First-principles data

wurtzite GaN [P63mc], Cd on Ga's site next to In on Ga's site, charge 0, spin 1/2, about Cs symmetry, nucleus: Cd with 4 N at 2.14 to 2.25 Å, part of the defect, 2.25 Å from the atom with the most spin
functional: PBEsol on HSE06 geometries
remark: the isotropic part lacks core polarization
A_iso(¹¹¹Cd): 138 MHz
axial part (A∥ − a_iso)/2 of the cadmium-111 hyperfine interaction: -28.2 MHz

GaP, Cd–Zn complex (Cd_Ga–Zn_Ga), charge -1, spin 1/2, about Cs symmetry, nucleus: Cd with 4 P at 2.48 to 2.55 Å, part of the defect, 2.55 Å from the atom with the most spin
functional: r2SCAN on HSE06 geometries
remark: the isotropic part lacks core polarization
A_iso(¹¹¹Cd): 101 MHz
axial part (A∥ − a_iso)/2 of the cadmium-111 hyperfine interaction: -28.1 MHz

4H-SiC [P63mc], Cd on Si's site, 4H polytype, charge +1, spin 3/2, on the hexagonal site of Si, about C3v symmetry, nucleus: Cd with 4 C at 2.17 to 2.18 Å, part of the defect, 2.17 Å from the atom with the most spin
functional: r2SCAN on HSE06 geometries
remark: the isotropic part lacks core polarization
A_iso(¹¹¹Cd): 312 MHz
axial part (A∥ − a_iso)/2 of the cadmium-111 hyperfine interaction: -0.10 MHz

rutile O2Sn [P42/mnm], Cd-for-Sn substitution (Cd_Sn), charge +1, spin 3/2, about C1 symmetry, nucleus: Cd with 6 O at 2.11 to 2.31 Å, part of the defect, 2.3 Å from the atom with the most spin
functional: DD-PBE0 on HSE06 geometries
remark: the isotropic part lacks core polarization
A_iso(¹¹¹Cd): 235 MHz
axial part (A∥ − a_iso)/2 of the cadmium-111 hyperfine interaction: 21.2 MHz